Relaxed structures from a DFT study of Na on Zn's site at the threading mixed (a+c) dislocation in ZnO (P63mc)

They can include metastable forms and reference structures, such as a clean host or a free molecule. Learned potentials proposed many of the starting structures, and made any amorphous part.

The defect in the dipole's cell (NaO336Zn335, charge +1, net moment 0.9 μB), relaxed in r2SCAN:
672
Lattice="19.4025 -19.5811 2.2742 19.1206 19.5811 -3.3933 0 0 10.4225" pbc="T T T"
O 21.904 9.299 -1.957
O 17.124 12.074 -2.031
O 23.561 12.125 -1.98
O 15.785 14.915 -2.041
O 20.355 12.106 -1.934
O 18.943 14.925 -1.833
O 22.156 14.929 -1.817
Zn 28.387 7.466 -1.73
Zn 13.819 10.294 -1.691
Zn 26.742 10.239 -1.59
O 17.669 17.748 -1.612
O 20.883 17.726 -1.609
Zn 15.488 13.082 -1.502
Zn 25.167 7.483 -1.404
Zn 17.028 10.198 -1.438
Zn 23.519 10.259 -1.378
Zn 25.187 13.053 -1.391
Zn 26.905 4.74 -1.333
Zn 18.699 7.414 -1.315
Zn 21.957 7.457 -1.275
Zn 20.279 10.232 -1.334
Zn 18.709 13.03 -1.325
Zn 21.959 13.043 -1.283
Zn 17.268 15.827 -1.205
Zn 20.52 4.665 -1.101
Zn 23.746 4.682 -1.132
Zn 20.537 15.833 -1.129
Zn 35.728 0.9 -0.97
Zn 32.519 1.271 -1.023
Zn 28.878 2.077 -1.02
Zn 25.741 1.915 -0.898
Zn 19.281 18.629 -0.897
Zn 30.662 -0.574 -0.777
Zn 19.35 1.905 -0.821
Zn 22.548 1.903 -0.829
O 32.873 4.729 -0.63
Zn 21.316 -0.888 -0.488
Zn 24.508 -0.885 -0.519
Zn 27.676 -0.837 -0.542
O 8.454 1.937 -0.513
O 11.653 1.884 -0.529
Zn 34.581 3.752 -0.426
O 7.219 4.701 -0.29
Zn 26.524 -3.669 -0.181
Zn 13.012 0.56 -0.213
O 10.552 4.622 -0.13
O 9.029 7.471 -0.095
Zn 29.775 -3.598 -0.028
Zn 3.644 0.916 0.031
Zn 6.846 0.931 0.016
Zn 10.029 0.878 0.004
O 10.696 10.314 0.034
Zn 28.369 -6.449 0.111
O 30.006 4.661 0.109
Zn 17.026 -3.746 0.158
Zn 5.583 3.732 0.244
O 12.309 7.384 0.154
O 28.312 7.485 0.235
Zn 8.835 3.715 0.305
O 13.958 4.404 0.349
O 13.872 10.309 0.306
Zn 31.567 -6.357 0.406
Zn 7.364 6.539 0.428
O 26.684 10.275 0.379
Zn 12.128 3.578 0.514
Zn 31.67 3.688 0.534
O 15.476 7.363 0.474
O 15.514 13.133 0.501
O 33.883 -1.57 0.638
O 26.896 4.696 0.634
Zn 10.599 6.471 0.593
O 25.143 7.476 0.565
O 17.061 10.234 0.551
O 20.288 10.244 0.647
O 23.496 10.279 0.596
O 25.136 13.105 0.584
Zn 15.579 -6.585 0.703
O 12.345 -4.738 0.659
Zn 29.982 6.543 0.652
O 18.727 7.405 0.672
O 21.962 7.444 0.703
O 18.73 13.06 0.663
O 21.943 13.081 0.696
O 10.745 -7.503 0.826
Na 33.24 -3.74 0.762
O 17.252 4.549 0.774
O 23.763 4.644 0.843
Zn 12.24 9.285 0.772
Zn 28.35 9.345 0.839
O 17.287 15.9 0.794
O 32.403 1.755 0.878
O 20.541 4.622 0.884
Zn 13.83 6.331 0.927
Zn 13.81 12.213 0.909
O 20.512 15.888 0.854
Zn 14.008 -9.363 0.967
O 35.711 1.061 1.017
O 28.939 1.945 0.955
Zn 14.05 -3.935 1.063
O 25.779 1.854 1.084
Zn 26.797 6.589 1.116
Zn 15.401 9.274 1.055
Zn 25.131 9.346 1.147
O 19.251 18.695 1.082
O 7.598 -7.479 1.208
Zn 12.425 -6.602 1.245
O 9.303 -4.698 1.231
O 30.667 -0.581 1.192
O 16.163 1.717 1.183
O 19.373 1.831 1.164
O 22.58 1.847 1.154
Zn 28.544 3.837 1.196
Zn 17.079 6.477 1.247
Zn 18.658 9.302 1.243
Zn 17.066 12.118 1.182
Zn 15.557 14.988 1.217
Zn 23.59 6.539 1.335
Zn 21.911 9.327 1.277
Zn 20.332 12.107 1.294
Zn 23.566 12.128 1.256
Zn 10.826 -9.356 1.433
O 27.727 -0.922 1.434
Zn 35.515 -0.889 1.411
Zn 15.584 3.628 1.355
Zn 20.351 6.527 1.376
Zn 18.879 14.893 1.38
Zn 22.124 14.905 1.417
O 6.212 -4.642 1.484
O 11.329 -1.96 1.53
O 21.344 -0.96 1.496
O 24.554 -0.953 1.463
Zn 25.39 3.745 1.494
O 34.514 3.923 1.536
O 14.921 -1.38 1.561
O 18.121 -1.021 1.562
Zn 32.495 -0.832 1.628
Zn 18.903 3.73 1.554
Zn 22.17 3.74 1.585
Zn 17.645 17.673 1.599
Zn 20.851 17.681 1.623
Zn 9.255 -6.584 1.726
O 8.169 -1.83 1.669
O 12.964 0.581 1.742
Zn 10.952 -3.848 1.785
O 23.349 -3.748 1.778
O 26.615 -3.74 1.812
O 4.97 -1.835 1.757
Zn 27.426 0.999 1.796
Zn 30.64 1.391 1.786
Zn 34.149 2 1.783
O 20.13 -3.758 1.864
Zn 17.82 0.907 1.927
Zn 20.991 0.948 1.899
Zn 24.2 0.953 1.864
O 20.131 -14.892 2.044
O 23.353 -14.886 1.96
O 21.902 -6.546 2.032
O 25.146 -6.535 1.991
O 29.968 -3.639 2.006
O 10.047 0.947 1.977
O 3.667 0.963 2.013
O 6.877 0.98 1.996
O 21.897 -12.117 2.118
O 25.146 -12.1 2.078
O 23.568 -9.327 2.096
O 26.833 -9.303 2.125
O 28.421 -6.475 2.104
O 16.962 -3.883 2.118
Zn 7.828 -3.719 2.105
Zn 29.395 -1.744 2.144
Zn 14.851 0.632 2.108
O 20.338 -9.344 2.218
O 18.69 -6.594 2.237
Zn 4.638 -3.723 2.237
Zn 22.964 -1.85 2.206
Zn 26.169 -1.842 2.197
O 5.609 3.776 2.229
Zn 19.836 -18.692 2.346
O 16.969 -14.835 2.26
O 18.684 -12.097 2.304
Zn 19.766 -1.857 2.275
Zn 13.05 -1.458 2.348
O 8.877 3.774 2.296
O 31.684 -6.303 2.429
Zn 16.586 -1.972 2.379
Zn 9.827 -0.975 2.356
Zn 6.588 -0.922 2.437
O 31.4 3.767 2.447
O 7.385 6.573 2.41
Zn 21.761 -15.879 2.55
O 17.108 -9.337 2.506
Zn 21.765 -4.646 2.524
Zn 24.985 -4.631 2.483
Zn 3.366 -0.935 2.48
O 12.21 3.669 2.518
Zn 28.296 -4.553 2.58
Zn 33.058 4.718 2.628
O 10.64 6.5 2.581
O 29.852 6.558 2.621
Zn 18.573 -15.904 2.675
Zn 23.534 -13.058 2.678
O 15.469 -12.094 2.662
Zn 25.203 -10.235 2.724
Zn 23.539 -7.444 2.668
Zn 26.785 -7.405 2.69
O 15.486 -6.549 2.667
Zn 18.63 -4.696 2.713
Zn 11.731 1.741 2.689
Zn 2.062 1.855 2.735
Zn 5.276 1.882 2.706
Zn 8.489 1.874 2.719
Zn 20.32 -13.078 2.785
Zn 21.982 -10.267 2.775
Zn 28.442 -10.228 2.817
Zn 20.351 -7.473 2.799
O 12.281 9.279 2.768
O 28.263 9.323 2.808
O 13.913 -9.315 2.931
Zn 30.042 -7.35 2.869
O 13.844 -3.671 2.913
Zn 7.236 4.674 2.934
O 13.885 6.322 2.93
O 13.87 12.184 2.913
Zn 18.779 -10.26 2.978
O 33.406 -3.508 3.029
Zn 17.145 -13.048 3.051
O 12.311 -12.065 3.146
Zn 17.164 -7.475 3.104
Zn 31.649 -4.391 3.071
Zn 10.536 4.583 3.081
O 26.708 6.519 3.086
Zn 9.008 7.469 3.122
O 15.448 9.245 3.051
O 25.086 9.314 3.117
O 12.332 -6.512 3.212
Zn 15.506 -4.662 3.213
O 28.366 3.712 3.161
O 17.116 6.431 3.237
O 18.681 9.278 3.227
Zn 10.656 10.319 3.24
O 17.109 12.109 3.175
O 23.559 12.127 3.23
O 15.613 15 3.246
Zn 15.587 -10.261 3.336
Zn 30.035 4.746 3.338
O 23.546 6.482 3.31
O 21.902 9.3 3.254
O 20.35 12.109 3.276
O 10.737 -9.293 3.398
O 35.478 -0.83 3.391
O 15.649 3.545 3.362
O 20.348 6.479 3.356
Zn 12.247 7.378 3.362
O 18.906 14.921 3.369
O 22.142 14.929 3.396
Zn 13.975 -13.05 3.5
O 32.439 -0.56 3.539
O 18.911 3.659 3.544
O 25.3 3.655 3.468
Zn 13.847 4.407 3.53
Zn 28.363 7.494 3.483
Zn 13.823 10.292 3.526
Zn 14.006 -7.476 3.577
O 22.131 3.665 3.566
Zn 26.733 10.249 3.621
O 17.661 17.738 3.583
O 20.875 17.72 3.605
O 9.17 -6.51 3.693
O 10.811 -3.712 3.747
O 30.573 1.308 3.744
Zn 15.417 7.359 3.685
Zn 15.465 13.079 3.713
Zn 12.411 -10.235 3.802
O 24.139 0.868 3.845
O 27.353 0.905 3.78
O 34.196 2.103 3.762
Zn 25.16 7.485 3.806
Zn 17.025 10.219 3.767
Zn 23.516 10.261 3.833
Zn 25.183 13.056 3.821
Zn 12.518 -4.683 3.91
Zn 33.848 -1.833 3.923
O 17.779 0.834 3.904
O 20.948 0.869 3.878
Zn 26.89 4.741 3.883
Zn 18.696 7.422 3.895
Zn 21.955 7.458 3.937
Zn 20.279 10.233 3.878
Zn 18.712 13.025 3.898
Zn 21.958 13.042 3.929
Zn 17.214 4.607 3.982
Zn 17.259 15.831 4
Zn 10.843 -7.462 4.072
O 7.743 -3.641 4.077
O 29.312 -1.873 4.138
O 14.771 0.578 4.067
Zn 20.518 4.667 4.108
Zn 23.742 4.682 4.078
Zn 20.516 15.826 4.079
O 4.587 -3.663 4.215
O 22.915 -1.919 4.185
O 26.123 -1.914 4.175
Zn 35.729 0.931 4.219
Zn 32.503 1.334 4.242
Zn 28.874 2.104 4.194
O 19.841 -18.623 4.329
O 19.715 -1.93 4.252
O 12.961 -1.323 4.311
O 9.738 -0.887 4.342
Zn 25.745 1.913 4.316
Zn 19.271 18.621 4.315
Zn 7.64 -7.473 4.449
O 16.587 -2.099 4.355
O 6.521 -0.851 4.418
Zn 16.149 1.857 4.393
Zn 19.353 1.906 4.389
Zn 22.552 1.903 4.383
O 21.773 -15.832 4.529
Zn 9.334 -4.727 4.478
O 21.704 -4.689 4.498
O 24.948 -4.67 4.465
O 3.321 -0.874 4.46
Zn 30.671 -0.557 4.465
O 23.513 -7.452 4.645
O 28.272 -4.604 4.578
O 32.95 4.819 4.594
O 18.567 -15.819 4.65
O 23.538 -13.024 4.656
O 21.959 -10.248 4.749
O 25.204 -10.22 4.704
O 26.787 -7.417 4.678
O 18.534 -4.752 4.68
Zn 6.201 -4.666 4.723
Zn 21.324 -0.889 4.722
Zn 24.522 -0.891 4.691
Zn 27.698 -0.844 4.67
O 2.025 1.91 4.714
O 5.239 1.933 4.686
O 8.455 1.935 4.698
O 11.653 1.882 4.681
O 20.307 -13.035 4.758
O 28.466 -10.22 4.805
O 20.291 -7.483 4.768
Zn 11.252 -2.078 4.771
Zn 14.893 -1.298 4.792
Zn 18.107 -0.908 4.784
Zn 34.599 3.756 4.779
O 18.733 -10.242 4.947
O 30.076 -7.373 4.869
Zn 8.13 -1.88 4.899
O 7.22 4.698 4.92
O 17.108 -12.988 5.015
Zn 23.329 -3.686 5.002
Zn 26.571 -3.676 5.017
Zn 4.936 -1.874 4.988
Zn 13.012 0.558 4.998
Zn 18.258 -17.718 5.092
O 17.076 -7.498 5.07
O 31.672 -4.423 5.105
Zn 20.136 -3.676 5.096
O 10.552 4.619 5.081
O 9.027 7.464 5.113
Zn 23.393 -14.915 5.192
Zn 25.135 -6.488 5.221
O 15.346 -4.766 5.166
Zn 29.852 -3.566 5.202
Zn 3.645 0.915 5.242
Zn 6.847 0.929 5.227
Zn 10.03 0.875 5.215
O 10.689 10.296 5.234
Zn 20.199 -14.926 5.282
Zn 25.158 -12.098 5.307
O 15.518 -10.247 5.302
Zn 23.584 -9.298 5.329
Zn 26.819 -9.279 5.349
Zn 21.916 -6.492 5.267
Zn 28.385 -6.441 5.331
O 29.87 4.791 5.296
Zn 21.942 -12.117 5.355
Zn 17.031 -3.743 5.368
O 12.308 7.38 5.365
O 28.277 7.533 5.45
Zn 17.074 -14.883 5.508
O 13.902 -12.99 5.467
Zn 18.77 -12.105 5.548
Zn 20.386 -9.316 5.459
O 13.899 -7.511 5.541
Zn 18.738 -6.533 5.479
Zn 5.584 3.73 5.455
Zn 8.835 3.713 5.516
O 13.872 10.301 5.523
Zn 31.624 -6.361 5.624
O 13.957 4.402 5.56
Zn 7.363 6.535 5.638
O 26.67 10.293 5.59
Zn 17.195 -9.333 5.746
Zn 12.128 3.576 5.724
Zn 31.599 4.045 5.655
O 15.476 7.36 5.684
O 15.51 13.106 5.699
O 12.321 -10.252 5.768
O 26.865 4.71 5.849
Zn 10.598 6.469 5.803
O 25.128 7.486 5.775
O 17.062 10.232 5.755
O 23.49 10.284 5.807
O 25.13 13.112 5.795
Zn 15.593 -12.107 5.893
Zn 15.583 -6.578 5.912
O 12.348 -4.73 5.871
O 33.836 -1.721 5.912
Zn 29.953 6.647 5.894
O 18.724 7.405 5.882
O 21.956 7.447 5.914
O 20.285 10.247 5.859
O 18.725 13.064 5.881
O 21.939 13.083 5.907
O 10.745 -7.49 6.037
O 17.25 4.549 5.984
Zn 12.236 9.281 5.982
O 17.297 15.91 5.977
Zn 33.346 -3.654 6.084
O 20.537 4.623 6.094
O 23.75 4.647 6.054
Zn 13.83 6.329 6.138
Zn 28.339 9.386 6.061
Zn 13.805 12.204 6.148
O 20.508 15.886 6.061
Zn 14.012 -9.352 6.177
O 35.753 1.009 6.204
O 32.561 1.338 6.215
O 28.945 1.99 6.163
Zn 14.052 -3.923 6.273
O 25.783 1.858 6.297
Zn 26.78 6.602 6.328
Zn 15.404 9.27 6.265
O 19.245 18.692 6.294
Zn 12.418 -12.097 6.392
O 7.595 -7.471 6.417
O 9.301 -4.693 6.442
O 30.607 -0.578 6.408
O 16.162 1.716 6.393
O 19.373 1.832 6.375
O 22.581 1.849 6.365
Zn 28.513 3.869 6.435
Zn 25.124 9.353 6.36
Zn 17.065 12.111 6.404
Zn 15.594 14.953 6.442
Zn 12.426 -6.595 6.454
Zn 17.078 6.475 6.459
Zn 23.582 6.542 6.548
Zn 18.656 9.302 6.454
Zn 21.907 9.329 6.489
Zn 20.33 12.11 6.508
Zn 23.563 12.131 6.469
Zn 10.817 -9.344 6.64
O 27.703 -0.916 6.643
Zn 35.508 -0.918 6.612
Zn 15.583 3.627 6.566
Zn 20.348 6.527 6.587
Zn 18.871 14.899 6.607
Zn 22.12 14.908 6.627
O 6.205 -4.639 6.695
O 11.327 -1.957 6.741
O 21.34 -0.958 6.706
O 24.544 -0.952 6.672
Zn 25.371 3.745 6.706
O 34.526 3.872 6.74
O 14.919 -1.382 6.771
O 18.12 -1.019 6.772
Zn 32.493 -0.645 6.783
Zn 18.901 3.73 6.765
Zn 22.162 3.739 6.796
Zn 17.64 17.668 6.826
Zn 20.848 17.679 6.83
Zn 9.251 -6.579 6.938
O 8.167 -1.829 6.88
Zn 10.95 -3.845 6.995
O 23.343 -3.747 6.986
O 26.596 -3.741 7.008
O 4.965 -1.836 6.968
O 12.965 0.581 6.953
Zn 27.445 1.007 6.995
Zn 30.686 1.504 6.972
Zn 34.221 1.956 7.012
O 18.228 -17.655 7.069
O 20.131 -3.755 7.074
Zn 17.82 0.908 7.138
Zn 20.991 0.948 7.109
Zn 24.203 0.953 7.072
O 23.356 -14.887 7.17
O 21.904 -6.545 7.242
O 25.144 -6.537 7.202
O 29.896 -3.641 7.192
O 10.047 0.947 7.188
O 3.67 0.959 7.224
O 6.877 0.979 7.207
O 20.14 -14.888 7.255
O 21.902 -12.116 7.328
O 25.146 -12.102 7.288
O 23.57 -9.327 7.306
O 26.83 -9.308 7.334
O 28.416 -6.487 7.318
O 16.965 -3.88 7.329
Zn 7.823 -3.718 7.315
Zn 14.851 0.632 7.319
O 20.344 -9.341 7.428
O 18.696 -6.587 7.447
Zn 4.628 -3.724 7.448
Zn 22.958 -1.851 7.417
Zn 26.156 -1.843 7.405
Zn 29.377 -1.728 7.366
O 5.607 3.773 7.44
O 16.984 -14.827 7.474
O 18.696 -12.091 7.516
Zn 19.764 -1.855 7.486
O 31.396 3.654 7.484
O 8.877 3.773 7.507
Zn 19.835 -18.688 7.555
O 31.676 -6.388 7.608
Zn 16.586 -1.97 7.591
Zn 13.048 -1.456 7.56
Zn 9.825 -0.975 7.567
Zn 6.584 -0.923 7.647
O 7.38 6.566 7.621
O 17.123 -9.322 7.714
Zn 21.762 -4.646 7.735
Zn 24.974 -4.633 7.692
Zn 3.36 -0.938 7.69
O 12.21 3.667 7.729
Zn 21.765 -15.88 7.76
Zn 28.25 -4.564 7.796
Zn 33.068 4.628 7.846
O 10.639 6.496 7.792
Zn 18.585 -15.897 7.891
Zn 23.536 -13.059 7.89
O 15.5 -12.057 7.862
Zn 25.202 -10.238 7.936
Zn 23.539 -7.445 7.881
Zn 26.778 -7.413 7.905
O 15.491 -6.543 7.877
Zn 18.632 -4.691 7.926
Zn 11.731 1.74 7.901
Zn 2.066 1.852 7.947
Zn 5.276 1.88 7.918
Zn 8.489 1.872 7.93
O 29.878 6.496 7.857
Zn 20.327 -13.076 7.998
Zn 21.985 -10.267 7.988
Zn 28.437 -10.237 8.027
Zn 20.353 -7.471 8.012
O 12.279 9.272 7.98
O 28.272 9.303 8.027
O 13.924 -9.303 8.144
Zn 30.028 -7.376 8.094
O 13.847 -3.667 8.126
O 33.395 -3.582 8.11
Zn 7.234 4.669 8.146
O 13.885 6.317 8.141
Zn 18.786 -10.255 8.191
Zn 31.539 -4.452 8.162
O 13.849 12.198 8.153
Zn 17.156 -13.039 8.259
Zn 17.171 -7.463 8.317
Zn 10.536 4.579 8.292
O 26.714 6.518 8.296
Zn 9.003 7.456 8.335
O 15.444 9.241 8.262
O 25.089 9.312 8.33
O 12.316 -12.044 8.36
O 12.334 -6.506 8.422
Zn 15.508 -4.657 8.423
O 28.402 3.721 8.397
O 17.115 6.429 8.449
O 18.687 9.267 8.438
O 23.55 6.483 8.523
Zn 10.643 10.29 8.459
Zn 15.606 -10.231 8.553
O 10.734 -9.28 8.607
O 35.473 -0.849 8.582
O 15.649 3.543 8.573
Zn 30.13 4.67 8.573
O 20.352 6.476 8.567
Zn 12.247 7.373 8.573
Zn 14.015 -12.954 8.733
O 32.421 -0.611 8.74
O 25.309 3.661 8.681
Zn 13.846 4.404 8.741
Zn 14.011 -7.463 8.788
O 18.911 3.659 8.756
O 22.135 3.667 8.779
O 9.168 -6.504 8.905
O 30.565 1.288 8.925
Zn 15.415 7.355 8.897
Zn 12.415 -10.206 9.009
O 10.811 -3.708 8.959
O 27.344 0.907 8.983
O 34.218 2.081 8.984
Zn 12.519 -4.676 9.121
Zn 33.837 -1.859 9.107
O 17.778 0.833 9.115
O 20.945 0.87 9.089
O 24.135 0.871 9.054
Zn 17.213 4.605 9.194
Zn 10.845 -7.449 9.284
O 7.741 -3.638 9.288
O 14.771 0.576 9.278
O 4.583 -3.66 9.425
O 22.906 -1.918 9.397
O 26.104 -1.911 9.386
O 29.28 -1.874 9.362
O 19.853 -18.634 9.538
O 19.709 -1.932 9.464
O 12.959 -1.321 9.522
O 16.583 -2.102 9.567
O 9.737 -0.884 9.553
O 6.519 -0.849 9.629
Zn 16.148 1.856 9.604
O 21.772 -15.835 9.741
Zn 7.634 -7.458 9.665
Zn 9.333 -4.721 9.69
O 21.691 -4.693 9.709
O 24.919 -4.675 9.675
O 3.317 -0.873 9.67
O 28.182 -4.621 9.786
O 18.568 -15.835 9.867
O 23.534 -13.027 9.868
O 25.197 -10.226 9.916
O 23.503 -7.457 9.857
O 26.768 -7.43 9.89
O 18.527 -4.758 9.893
Zn 6.197 -4.659 9.935
O 2.023 1.91 9.926
O 5.237 1.935 9.898
O 20.301 -13.04 9.972
O 21.953 -10.252 9.961
O 28.454 -10.238 10.016
O 20.284 -7.488 9.981
Zn 11.25 -2.075 9.983
Zn 14.89 -1.3 10.004
Zn 18.102 -0.909 9.996
O 30.035 -7.422 10.089
O 31.399 -4.57 10.083
Zn 8.129 -1.877 10.111
O 17.098 -13.003 10.225
O 18.725 -10.25 10.159
Zn 23.309 -3.685 10.216
Zn 4.934 -1.871 10.198
Zn 18.272 -17.738 10.308
O 17.069 -7.511 10.284
Zn 20.126 -3.678 10.309
Zn 23.392 -14.917 10.404
Zn 25.125 -6.49 10.431
O 15.343 -4.774 10.377
Zn 20.198 -14.932 10.495
Zn 25.154 -12.103 10.519
O 15.509 -10.275 10.519
Zn 23.578 -9.302 10.541
Zn 21.908 -6.495 10.478
Zn 21.937 -12.121 10.567
Zn 26.814 -9.288 10.562
Zn 17.072 -14.897 10.718
O 13.897 -13.056 10.691
Zn 20.379 -9.321 10.671
Zn 18.731 -6.54 10.693
Zn 18.76 -12.114 10.759
O 13.895 -7.522 10.753
O 12.321 -10.277 10.974
Zn 17.185 -9.347 10.961
Zn 15.582 -12.136 11.122
Zn 12.432 -12.119 11.61
O 18.22 -17.671 12.286
